Simulation summary

methylated amorphous SiO2 (a model of SiOCH), with 2.8 Si-CH3 and 1.4 OH per nm², RuO4 adsorbed on a full inhibitor layer of pivalic acid (bound by tBuCOOH + OH* → C5H9O2* + H2O; 0.7 per nm²), 1.45 nm² cell by transition-state theory on ωB97M-V//r2SCAN+rVV10 (remark: not checked against measurements; one patch of a glass that a learned potential made; the slab may have a lower form; with estimated vibrations) => Ea(molecular desorption, 250 °C) in the Arrhenius rate law 0.49 eV, log10 of the molecular desorption rate constant in s⁻¹ at 150 °C 9.6, log10 of the molecular desorption rate constant in s⁻¹ at 250 °C 10.7, log10 of the molecular desorption rate constant in s⁻¹ at 350 °C 11.4